Crystal	Space group	Case	Theory	Remark	Result
the reaction Si2H6* → 2 SiH3* on Rh(111) precovered with 2.5 Me-amd per nm²	-	1.57 nm² cell, Me-amd: N,N'-dimethylacetamidinate	RPBE//rev-vdW-DF2	a bond is so stretched that an adsorbate may be little more than its pieces; the path may rise further; only an estimate, as no saddle converged; further bonds break past the saddle	reverse activation energy relative to the separately adsorbed products 3.31 eV
the reaction CHNC* → CH* + CN* on Al/Ru-terminated RuAl(110)	-	-	rev-vdW-DF2	not checked against measurements	reaction energy E<sub>rxn</sub>, non-interacting separate adsorbates -0.97 eV
polar Pca2₁ ZrO<sub>2</sub> containing In on 6.25% of cation sites together with compensating O-site vacancies on 1.56% of O sites	-	(001) film with ε<sub>xx</sub> = ε<sub>yy</sub> = +2% in the film plane, one Zr<sub>30</sub>In<sub>2</sub>O<sub>63</sub> SQS supercell, homogeneous reversal, former spacer layers carrying the polarization afterwards and former polar layers acting as spacers	r²SCAN+rVV10	this method missed its lab check; the path passes a structure below both polar states; real films switch at far lower fields	homogeneous-switching coercive field from the path's steepest slope, forward 23.5 MV/cm; intrinsic coercive field from the maximum slope of the switching path, backward 19.9 MV/cm
Ta2AlC	P63/mmc	Nb on Ta's site	PBEsol on r²SCAN geometries	not checked against measurements	defect formation energy of dissolved Nb, chemical potentials fixed by bulk Nb and bulk Ta -0.03 eV
amorphous In-Ga oxide (In:Ga = 1:1)	-	O atom (bonded to 2 In and 1 Ga at 1.90 to 2.12 Å), defect-free, quenched sample 6	HSE06 on r²SCAN geometries	such values missed their lab check; a learned potential made the glass	electric quadrupole coupling constant C_Q of the O-17 nucleus 5.10 MHz
GaEt3 on bare Ni(111)	-	molecular adsorption, coverage 1.20 nm⁻²	r²SCAN+rVV10	this method missed its lab check; at best metastable, as a reacted form is lower in r2SCAN+rVV10	E<sub>ads</sub> (negative for stable adsorption) -1.74 eV
OCH<sub>3</sub>-terminated α-cristobalite SiO<sub>2</sub>(101) (4.9 OCH<sub>3</sub>/nm²)	-	Cl atom (in Cl3Si; bonded to Si; one of 3 alike) of reacted SiCl4 (split into Cl3Si (on O) and CH3Cl (with CH3 from the slab, with no bond to the surface)), 0.61 nm⁻² coverage	HSE06 ΔSCF on r²SCAN+rVV10 geometries	not checked against measurements; other products may be lower	Cl 2p3/2 BE shift (reference: Cl attached to Si in SiCl<sub>4</sub> vapor) -1.41 eV
amorphous HfO<sub>2</sub> with 6.7 F atoms/nm²	-	Cl atom (bonded to B, and to Hf of the surface; Cl-B 1.87 Å, Cl-surface Hf 3.00 Å) of intact adsorbed BCl3, 0.84 nm⁻² coverage	r²SCAN ΔSCF on r²SCAN+rVV10 geometries	not checked against measurements; one small patch, and a learned potential made the glass; the surface is metastable, as it has a lower form	Cl 2p3/2 BE shift (reference: Cl attached to B in BCl<sub>3</sub> vapor) -2.07 eV; ΔBE_initial(Cl 2p3/2) vs. Cl bonded to B in BCl<sub>3</sub>(g) -0.53 eV; core-hole screening part of the Cl 2p3/2 CLS relative to Cl bonded to B in an isolated BCl<sub>3</sub> molecule -1.54 eV
zinc blende CdTe	F-43m	Tc<sub>Cd</sub>, spin magnetic moments of 4 and 5 μB in charge states +1 and 0, respectively	HSE	the spin is unsure; such barriers missed their lab check, and real ones can be far lower	classical barrier for electron capture at charge state +1 (configuration-coordinate diagram) 0.64 eV
the gas-phase abstraction Co(EtCp)2 + CH3 → Co(cyclo[C(CH2CH2)CHCHCHCH])(EtCp) + CH4	-	-	transition-state theory with Eckart tunneling on r²SCAN-D4//ωB97X-D3(BJ)	not checked against measurements	log₁₀ of the second-order rate constant (cm³ molecule⁻¹ s⁻¹) in the infinite-pressure limit at 100 °C -17.8; log₁₀ of the second-order rate constant (cm³ molecule⁻¹ s⁻¹) in the infinite-pressure limit at 200 °C -17.0; log₁₀ of the second-order rate constant (cm³ molecule⁻¹ s⁻¹) in the infinite-pressure limit at 300 °C -16.4; log₁₀ of the second-order rate constant (cm³ molecule⁻¹ s⁻¹) in the infinite-pressure limit at 400 °C -15.9
zinc blende Si<sub>0.5</sub>Ge<sub>0.5</sub>	F-43m	Pt<sub>Si</sub>, an ordered alloy, charge +1, spin 1/2, about C3v symmetry, nucleus: Pt with 4 Ge at 2.42 to 2.43 Å, part of the defect and with the most spin	HSE	sensitive to the k-mesh	∫(ρ↑ − ρ↓) dV over the atom's Voronoi cell 0.220 electrons; s-projected spin magnetization within the atom's PAW sphere -0.001 electrons; l = 1 component of the spin population in the atom's PAW sphere 0.024 electrons; d-orbital spin population in the atom's PAW sphere 0.073 electrons
amorphous In-Ga-Zn oxide (In:Ga:Zn = 3:1:2)	-	O atom (bonded to 3 In and 1 Zn; 2.82 Å from the defect) at an O vacancy holding one H (charge +1; as H on metal; the missing O was bonded to 3 In and 1 Ga; nearest metals Ga at 1.9 Å, In at 2.2 Å, In at 2.3 Å, In at 2.7 Å and Zn at 3.0 Å)	HSE06 on r²SCAN geometries	such values missed their lab check; a learned potential made the glass	electric quadrupole coupling constant C_Q of the O-17 nucleus -2.44 MHz
monoclinic ZrO2	P21/c	C on O's site next to Ca on Zr's site, charge +4, at a 3-fold site of O, C1 symmetry, local vibrational mode: the highest of 4	HSE06 at r²SCAN's lattice	its lab check passed, but had no case like this	vibrational frequency in the harmonic approximation 1590 1/cm
amorphous multicomponent oxide with In, Ga and Zn cations in a mole ratio of 1:3:6	-	Ga atom (bonded to 4 O at 1.83 to 1.91 Å) (the higher in coupling of 2 such), melt-quench model no. 5, without defects	r²SCAN	such values missed their lab check; a learned potential made the glass	⁷¹Ga quadrupole coupling C_Q (eQV_zz/h) 13.5 MHz; EFG tensor asymmetry 0.30
reaction Ni(CH2CHCH2)(Cp)* → Ni(CH2CHCH2)* + (Cp)* on Ni/Si-terminated NiSi(111) precovered with 4.3 I per nm²	-	slab area 1.16 × 10⁻¹⁴ cm² per cell	harmonic transition-state theory on optB88-vdW//rev-vdW-DF2	the same calculation in rev-vdW-DF2 missed its lab check on clean surfaces' barriers; the layer rearranges into a higher form than its reference, and a lower one may exist; DFT didn't follow the whole path; may be too fast, as any rise to the separated fragments isn't counted	base-10 logarithm of the forward reaction rate constant in s⁻¹ at 200 °C 6.7; base-10 logarithm of the forward reaction rate constant in s⁻¹ at 300 °C 7.8; base-10 logarithm of the forward reaction rate constant in s⁻¹ at 400 °C 8.6
a-InGaZnO<sub>4</sub> (cooling rate 3 K/ps)	-	O atom (neighbours Ga at 1.88 Å (which has 4 O), Ga at 2.03 Å (5 O), In at 2.12 Å (5 O); 2.09 Å from the defect) at an O vacancy (charge +2; the missing O was bonded to 1 In, 1 Ga and 2 Zn; nearest metals Ga at 1.9 Å, In at 2.1 Å, Zn at 2.5 Å, Zn at 2.5 Å and In at 3.7 Å), broadened by 1 eV, energy scale aligned to the experimental peak of ZnO	LAK with a full core hole on r²SCAN geometries	not checked against measurements; a learned potential made the glass	O K-edge absorption intensity at the top of peak 1 of 2 (as a cross section) 1.26 Mb; σ<sub>peak</sub> (O K-edge, 2nd of 2 peaks) 0.56 Mb
alpha-Al2O3	R-3c	interstitial Rh, charge +2, spin 1/2, about Ci symmetry, nucleus: Al with 6 O at 1.82 to 1.99 Å, 3.73 Å from the atom with the most spin, mean of 2 alike	PBEsol on HSE06 geometries	-	²⁷Al quadrupolar coupling constant -3.79 MHz; ∫(ρ↑ − ρ↓) dV over the atom's Voronoi cell 0.004 electrons
β-Si<sub>3</sub>N<sub>4</sub>(0001) with 6.0 NH<sub>2</sub>/nm² and 6.0 NH/nm²	-	band of the N-H stretch of hydrogen-bonded NH2 bonded to Hf and Si (the higher in wavenumber of 2 such; one mode per cell) at the reacting site after the step N-HfCl3* + NH3 → N-HfCl2(NH2)* + HCl (earlier: HfCl4 binds at N-H and loses Cl as HCl), computational cell 1.5 nm² in area	GGA-PBEsol	the product may have lower forms	avg. bond length (stretching bonds) 1.036 angstrom
HfZrO4	Pc	Mg on Hf's site next to interstitial H, polar orthorhombic phase, Hf and Zr in alternate (001) planes, charge 0, spin 1/2, about C1 symmetry, nucleus: H with 1 O at 0.98 Å, 1 Mg at 2.14 Å and 1 Zr at 2.54 Å, part of the defect, 2.98 Å from the atom with the most spin	DD-PBE0 on HSE06 geometries	this charge is never the stable one	¹H isotropic hyperfine coupling constant -0.25 MHz; ¹H dipolar hyperfine coupling T (A∥ = a<sub>iso</sub> + 2T) 2.30 MHz; ∫(ρ↑ − ρ↓) dV over the atom's Voronoi cell 0.000 electrons
free-standing (111) slab of polar orthorhombic (Pca21) Hf<sub>0.5</sub>Zr<sub>0.5</sub>O<sub>2</sub> with 6 cation layers	-	P along c, Hf and Zr in alternate planes, 1×2 periodicity, 2 OH⁻ on the positive polar surface and 2 H⁺ on the negative polar surface, doping 2 La_Hf and 1 V_O per 91 Å², dopant sites in the top cation layer of the positive polar surface	LDA on r²SCAN+rVV10 geometries	not checked against measurements; includes a lasting rearrangement of the host; sensitive to the arrangement of H	doping-induced change in the vacuum level difference (positive polar surface minus negative polar surface) -0.44 eV
clean (100) surface of cubic TaN after uptake of 7.8 O atoms/nm²	-	periodic surface cell, 0.77 nm² in area	rev-vdW-DF2//r²SCAN+rVV10	a rebuilt layer, which a real surface needn't reach; r2SCAN+rVV10's magnetism here may be an artefact; the starting surface has a lower form	work function 4.51 eV; change in work function from the unmodified surface 1.00 eV
amorphous Ga-Zn-O with Ga:Zn = 5:1	-	Ga atom (bonded to 4 O; to 5 O without the defect; 2.15 Å from the defect) at an O vacancy (charge +2; the missing O was bonded to 3 Ga; nearest metals Ga at 2.0 Å, Ga at 2.1 Å, Ga at 2.7 Å, Ga at 2.7 Å and Zn at 3.2 Å)	r²SCAN	not checked against measurements; a learned potential made the glass; without the cell's charged background, about 0.2 eV higher per unit of positive charge; with the core hole its sign may differ	initial-state Ga 1s core-level binding energy shift relative to the Ga average in the defect-free film 0.81 eV; Ga 1s BE shift (initial state only, same atom, defective minus pristine) 0.64 eV
MgO	Fm-3m	interstitial O, charge 0, D3d symmetry, atom: the defect's O, with 1 O and 3 Mg as neighbours	r²SCAN	-	Einstein frequency along the stiffest axis (all other atoms fixed) 826 1/cm; Einstein wavenumber along the intermediate principal axis (all other atoms fixed) 499 1/cm; Einstein-oscillator wavenumber ν̃_E for one atom vibrating along its axis of smallest force constant in an otherwise rigid lattice 496 1/cm
4H-SiC	P63mc	vacancy of C next to interstitial H, on the hexagonal site of C, net spin 1 μB at charge +2 and 0 μB at charge +1, in a metastable form at charge +1	HSE	one charge is never the lowest (negative U); from an extrapolated curve; such barriers missed their lab check, and real ones can be far lower	classical hole capture barrier at charge +1 from the configuration coordinate diagram 0.01 eV